Simulation summary

short-circuited Ru(0001)/wurtzite AlN(0001)/Ru(0001) capacitor, 8 cation planes thick, hcp Ru strained to fit the film, abrupt single-domain model, with 2/3 N added for each outermost cation at its top interface, polarized away from the top interface, planes counted from the interface that the polarization points away from by r2SCAN+rVV10 (remark: not checked against measurements) -> out-of-plane polar cation–anion displacement δ_z in cation plane 1 0.56 Å, out-of-plane polar cation–anion displacement δ_z in cation plane 2 0.61 Å, out-of-plane polar cation–anion displacement δ_z in cation plane 3 0.61 Å, out-of-plane polar cation–anion displacement δ_z in cation plane 4 0.61 Å, out-of-plane polar cation–anion displacement δ_z in cation plane 5 0.61 Å, out-of-plane polar cation–anion displacement δ_z in cation plane 6 0.61 Å
short-circuited metal-insulator-metal stack (metal: Mo(110), insulator: wurtzite Al0.67Sc0.33N(0001)), 8 cation planes thick, ordered alloy with zigzag chains of the rarer cation, bcc Mo strained to fit the film, abrupt single-domain model, polarized from bottom to top, with one N vacancy in the layer of cation plane 3 from the bottom, one per 83 Å², neutral cell, planes counted from the interface that the polarization points away from by r2SCAN+rVV10 (remark: not checked against measurements) -> out-of-plane polar cation–anion displacement δ_z in cation plane 1 0.50 Å, out-of-plane polar cation–anion displacement δ_z in cation plane 2 0.45 Å, out-of-plane polar cation–anion displacement δ_z in cation plane 3 0.50 Å, out-of-plane polar cation–anion displacement δ_z in cation plane 4 0.54 Å, out-of-plane polar cation–anion displacement δ_z in cation plane 5 0.54 Å, out-of-plane polar cation–anion displacement δ_z in cation plane 6 0.53 Å
short-circuited metal-insulator-metal stack (metal: Ir(111), insulator: wurtzite Al0.67Sc0.33N(0001)), 8 cation planes thick, ordered alloy with zigzag chains of the rarer cation, fcc Ir strained to fit the film, abrupt single-domain model, polarized from bottom to top, with one N moved from the film's outermost layer into the electrode at the bottom interface, one per 55 Å², neutral cell, planes counted from the interface that the polarization points away from by r2SCAN+rVV10 (remark: not checked against measurements) -> out-of-plane polar cation–anion displacement δ_z in cation plane 1 0.38 Å, out-of-plane polar cation–anion displacement δ_z in cation plane 2 0.50 Å, out-of-plane polar cation–anion displacement δ_z in cation plane 3 0.51 Å, out-of-plane polar cation–anion displacement δ_z in cation plane 4 0.51 Å, out-of-plane polar cation–anion displacement δ_z in cation plane 5 0.51 Å, out-of-plane polar cation–anion displacement δ_z in cation plane 6 0.51 Å
tetragonal (P4mm) PbZr0.5Ti0.5O3(001) sandwiched between short-circuited Rh(001) electrodes, 16 cation planes thick, ending in (Zr,Ti)O2 below and PbO above, ordered alloy, fcc Rh strained to fit the film, single domain, polarized toward the top interface, planes counted from the interface that the polarization points away from by r2SCAN+rVV10 (remark: not checked against measurements; the electrode is strained by up to 6.0%) -> out-of-plane polar cation–anion displacement δ_z in cation plane 1 0.33 Å, out-of-plane polar cation–anion displacement δ_z in cation plane 2 0.45 Å, out-of-plane polar cation–anion displacement δ_z in cation plane 3 0.36 Å, out-of-plane polar cation–anion displacement δ_z in cation plane 4 0.47 Å, out-of-plane polar cation–anion displacement δ_z in cation plane 5 0.35 Å, out-of-plane polar cation–anion displacement δ_z in cation plane 6 0.47 Å